DFT results

Formula, Symmetry, Theory, Remark, net magnetic moment μ [μB per atom]
C15b ZrNi5, -, r²SCAN, -, 0.26
Cu4O(PO4)2, P-1, r²SCAN, -, 0.00
L12 PtCu3, -, r²SCAN, -, 0.00
MgCdSe2, P-4m2, r²SCAN, -, 0.00
Ca7Ag16CuSe16, Cm, r2SCANh, -, 0.00
Er2OsAl3, P63/mmc, r²SCAN, 4f moments left out, 0.00
Mn2FeGe3, P3, r²SCAN, -, 0.00
Cs4OsO4, C2/m, r²SCAN, -, 0.00
Dy5SiS5, Cm, r²SCAN, 4f moments left out, 0.00
Sr23LuZr4O32, Cmmm, r²SCAN, -, 0.00
Fe6Ga2B, P4/mmm, r²SCAN, -, 1.58
VNi15Ge4, P4/mmm, r²SCAN, -, 0.00
Sr3Nb2O8, R-3m, HSE, -, 0.00
Ba6IrO2, C2/c, r2SCAN+rVV10, -, 0.07
Cs2CeO3, Cmc21, HSE, -, 0.00
ScOs2, Fd-3m, r2SCAN+rVV10, -, 0.00
AlGe, P21/c, r²SCAN, -, 0.00
GaIr3O8, Immm, r²SCAN, -, 0.00
B2CS, I-42d, r2SCAN+rVV10, -, 0.00
K2Nb3Se6, Amm2, r2SCAN+rVV10, -, 0.00
InAl7Te16O44, P1, r2SCANh, -, 0.00
VRuP2, P21/m, r²SCAN, -, 0.00
Cu18Sc17SbO36, P-3m1, r2SCANh, -, 0.00
Bi8CoIn3Nb4O28, P2, r²SCAN, -, 0.00